First-principles data

Within LDA (VWN), Ga2NiRhBa (I-4m2, #119) is found to have a computed band gap of 0.0 eV.
ZnHg3PbTe5 (R3m, #160) was studied in DFT-LDA (remark: doubtful: the gap is so narrow that the bands may be inverted), where its hole mass (harmonic mean over directions) equals 0.124 m_e.
Within GGA-PBEsol, AlCr2C (C2/m, #12) is found to have a magnetic moment of 0.3 μB per atom.
Within r2SCAN+D3(BJ)-ATM, P2S3 (P21/c, #14) is found to have a volume of 23 Å³ per atom.
Al2SrS4 (Cccm, #66) was studied in DFT-LDA, where its computed smallest direct gap equals 3.798 eV.
ZnAgMg2Ba (I4mm, #107) was studied in r²SCAN, where its resistivity from phonons at 300 K (in the basal plane) equals 21.30 μΩ cm, its resistivity from phonons at 300 K (along c) equals 26.94 μΩ cm, its electron-phonon coupling constant λ equals 0.492 and its electrons' mean free path at 300 K equals 6.721 nm.
Within GGA-PBEsol, AlB3P4 (R3m, #160) is found to have an elastic Debye temperature of 714.5 K.
Within WC, Al9Ni2Sr (P6/mmm, #191) is found to have a computed band gap of 0.0 eV.
Zr2CAs (P63/mmc) (on the lattice of Ti2CAs) was studied in r²SCAN, where its density of states within about 0.2 eV of the Fermi level equals 0.507 states/eV per atom.
MgTi2Sn (P4/mmm) was studied in revTPSS, where its volume equals 18 Å³ per atom.
Within r2SCAN50, Bi2Se5 (Fdd2, #43) is found to have a computed smallest direct gap of 2.928 eV.
Within r²SCAN, Zn3CdBe2Te6 (P3m1, #156) (remark: without LO-TO splitting) is found to have a highest zone-center phonon of 479 cm⁻¹.
Within PBEsol+D3(BJ), LuBa2O3Br (P4/nmm, #129) is found to have a hole mass (harmonic mean over directions) of 1.394 m_e.
Within MACE-MPA-0 (machine-learned potential), CuAg2AsS4 (I-4, #82) is found to have a bulk modulus of 52 GPa.
Cs2SrF4 (I4/mmm) (at 1 GPa) was studied in DSH, where its computed smallest direct gap equals 11.46 eV.
GaIn3B2P6 (P3m1, #156) was studied in r²SCAN, where its volume equals 20 Å³ per atom.
LuCu4In (F-43m) (+3.6% biaxial strain in the (001) plane) was studied in PET-MAD-S 1.6 (machine-learned potential), where its lowest optical phonon at the zone centre (negative if imaginary) equals 103.3 cm⁻¹.
CdPt3 (Pm-3m, #221) ((001) biaxial strain, ε = -1.6%) was studied in GAM, where its density of states within about 0.2 eV of the Fermi level equals 1.023 states/eV per atom, its mean Fermi velocity equals 3.793 10⁵ m/s, its energy relative to the unstrained cell equals 4.608 meV/atom and its mean in-plane stress, positive in tension equals -2.804 GPa.
Within r2SCAN+rVV10, P4Se3 (R-3m, #166) is found to have a volume of 21 Å³ per atom.
Within HSE, In6N2P3As (P3m1) (remark: without LO-TO splitting) is found to have a highest zone-center phonon of 538 cm⁻¹.
MgCuAl (Imma) (at 20 GPa) was studied in r²SCAN, where its density of states within about 0.2 eV of the Fermi level equals 0.182 states/eV per atom.
Within GGA-PBEsol, BeCsBrCl2 (Cc, #9) (+2.4% [100] uniaxial strain, lateral dimensions fixed) is found to have a static dielectric constant of 6.
CaGe4O9 (C2, #5) ((010) biaxial strain, ε = -0.5%) was studied in DFT-LDA, where its energy relative to the unstrained cell equals 0.428 meV/atom and its mean in-plane stress, positive in tension equals -1.174 GPa.
Within r2SCAN+D3(BJ), SrCaZn (P4/nmm) is found to have a density of states within about 0.2 eV of the Fermi level of 1.059 states/eV per atom.
Within SevenNet-l3i5 (machine-learned potential), AlIn4AgSe8 (P-42m, #111) is found to have a volume of 29 Å³ per atom.
Within SevenNet-0 (machine-learned potential), ScRbC2O6 (R-3, #148) is found to have a lowest optical phonon at the zone centre (negative if imaginary) of 69.20 cm⁻¹.
AlScN2 (R3m, #160) (fixed GaAlN2 cell) was studied in DFT-LDA, where its computed band gap equals 2.6 eV.
LiLa2NbO6 (P21/c) was studied in GGA-PBEsol, where its volume equals 13 Å³ per atom.
BiAlO4 (P3121, #152) was studied in r2SCAN+D4, where its formation energy equals -1.7 eV per atom.
zinc-blende MgSe (F-43m) (+1.2% shear strain between [001] and [110]) was studied in PET-MAD-S 1.6 (machine-learned potential), where its energy relative to the unstrained cell equals 0.358 meV/atom and its shear stress equals 0.334 GPa.
MgCaK2As2 (P-4m2, #115) was studied in HSE, where its computed band gap equals 1.9 eV.
Within AM05, Ba2SbBr (P4/mmm, #123) is found to have a bulk modulus of 28 GPa.